Crystal; Symmetry; Functional; Theoretical band gap [eV]
Ca2KRbAs2; P4mm; TPSSh; 1.93